First-principles data

[SG4] orthorhombic CoPtNi₂Si₄ in No. 38, Amm2 ordered phase, 60% dissimilar pairs: electronic DOS in a window of about ±0.4 eV centered on the Fermi energy = 0.397 states/eV per atom, configurational energy relative to the ordered I4mm structure containing 100% unlike pairs = 0.011 meV/atom
[GGA-PBEsol] cubic LuGa₃ in No. 221, cell parameters taken from UGa₃: electronic DOS in a window of about ±0.4 eV centered on the Fermi energy = 0.398 states/eV per atom, highest Γ-point phonon frequency of the simulation cell = 182.0 1/cm
[r²SCAN] μ-Nb₇Ni₆, uniaxial strain ε = -1% along [11̄00]: electronic DOS in a window of about ±0.4 eV centered on the Fermi energy = 0.973 states/eV per atom, E_strain = 1.261 meV/atom, longitudinal stress in uniaxial tension (+) or compression (−) = -2.587 GPa
[GGA-PBEsol] monoclinic Fe₂Co₂Ni₅Au₃ in No. 8: electronic DOS in a window of about ±0.4 eV centered on the Fermi energy = 0.919 states/eV per atom, DOS spin polarization near E_F = -61.24 %, highest spin magnetic moment among all atomic sites = 2.816 μB
[r2SCAN-L] tetragonal AlGaSnBi₂ in No. 129: electronic DOS in a window of about ±0.4 eV centered on the Fermi energy = 0.533 states/eV per atom
[r2SCAN+rVV10] tetragonal TiMoHfO₉ in No. 99: electronic DOS in a window of about ±0.4 eV centered on the Fermi energy = 0.381 states/eV per atom, DOS spin polarization near E_F = -90.51 %, highest spin magnetic moment among all atomic sites = 0.841 μB
[HISS] orthorhombic LuPdAl in No. 62, uniaxial strain ε = -3% along [001]: electronic DOS in a window of about ±0.4 eV centered on the Fermi energy = 0.320 states/eV per atom, E_strain = 4.479 meV/atom, longitudinal stress in uniaxial tension (+) or compression (−) = -2.608 GPa
[r2SCAN+rVV10] Hf3ZrSe3Te5 in P3m1, at 1 GPa: electronic DOS in a window of about ±0.4 eV centered on the Fermi energy = 0.202 states/eV per atom
[r²SCAN] Hf5Zr3N8 in P2/m, -2.25% biaxial strain in the (001) plane: electronic DOS in a window of about ±0.4 eV centered on the Fermi energy = 0.271 states/eV per atom, E_strain = 19.29 meV/atom, average of the two in-plane principal stresses (tension taken as positive) = -11.81 GPa
[vdW-DF2] Mo₃AlC₂ MAX phase: electronic DOS in a window of about ±0.4 eV centered on the Fermi energy = 0.744 states/eV per atom
[BLYP] tetragonal YbFe₂Ge₂ in No. 139, ferromagnetic (110) sheets with alternating magnetization (remark: 4f moments left out): electronic DOS in a window of about ±0.4 eV centered on the Fermi energy = 0.904 states/eV per atom, highest spin magnetic moment among all atomic sites = 1.587 μB
[AM05] monoclinic CaPdGa in No. 14: electronic DOS in a window of about ±0.4 eV centered on the Fermi energy = 0.406 states/eV per atom
[GAM] orthorhombic MnRhAsO in No. 59, ↑↑↓↓ spin order: electronic DOS in a window of about ±0.4 eV centered on the Fermi energy = 0.331 states/eV per atom, highest spin magnetic moment among all atomic sites = 4.311 μB, energy relative to the ferromagnetically initialized state = 48.85 meV per Mn atom
[r²SCAN] HfZr5C3N3 in Cm, -3.6% biaxial strain in the (001) plane, other dimensions held: electronic DOS in a window of about ±0.4 eV centered on the Fermi energy = 0.263 states/eV per atom, E_strain = 65.61 meV/atom, average of the two in-plane principal stresses (tension taken as positive) = -25.34 GPa
[TASK] TaSe2 in P-6m2, +1.5% biaxial strain in the (0001) plane: electronic DOS in a window of about ±0.4 eV centered on the Fermi energy = 0.616 states/eV per atom
[HSE] tetragonal Ti₂Co₅NiAl₄ in No. 139: electronic DOS in a window of about ±0.4 eV centered on the Fermi energy = 0.438 states/eV per atom
[r²SCAN] tetragonal Ta₃MoO₈ in No. 139 (remark: doubtful): electronic DOS in a window of about ±0.4 eV centered on the Fermi energy = 0.471 states/eV per atom, DOS spin polarization near E_F = 89.88 %
[r²SCAN] Ruddlesden–Popper Sr₃V₂O₇, uniaxial strain ε = +2.4% along [100]: electronic DOS in a window of about ±0.4 eV centered on the Fermi energy = 0.306 states/eV per atom, DOS spin polarization near E_F = 94.96 %, highest spin magnetic moment among all atomic sites = 1.014 μB, E_strain = 4.459 meV/atom, longitudinal stress in uniaxial tension (+) or compression (−) = 4.711 GPa
[LDA] tetragonal Au₂Sn₃Pb in No. 132 (remark: doubtful: the k-mesh, or the interpolation on it, may be too coarse): electronic DOS in a window of about ±0.4 eV centered on the Fermi energy = 0.579 states/eV per atom
[r²SCAN] CeWO4 in C2/c: electronic DOS in a window of about ±0.4 eV centered on the Fermi energy = 0.447 states/eV per atom, DOS spin polarization near E_F = -19.84 %, highest spin magnetic moment among all atomic sites = 0.768 μB
[HSE] rhombohedral MnCo₄Te₆ in No. 148, (0001) biaxial strain, ε = -1% (remark: not the ground state): electronic DOS in a window of about ±0.4 eV centered on the Fermi energy = 0.311 states/eV per atom, DOS spin polarization near E_F = 50.83 %, highest spin magnetic moment among all atomic sites = 4.224 μB
[PBEsol+SOC] AuSbAs in P213, at 2 GPa: electronic DOS in a window of about ±0.4 eV centered on the Fermi energy = 0.392 states/eV per atom
[PBEsol+SOC] Y2Zn17 in R-3m: electronic DOS in a window of about ±0.4 eV centered on the Fermi energy = 0.239 states/eV per atom
[r2SCAN+SOC] La2Cu2O5 in Pbam, +1.2% biaxial strain in the (001) plane: electronic DOS in a window of about ±0.4 eV centered on the Fermi energy = 0.240 states/eV per atom